Mg3SSe2 (Cc) was studied in HSE06, where its theoretical smallest direct gap equals 3.829 eV.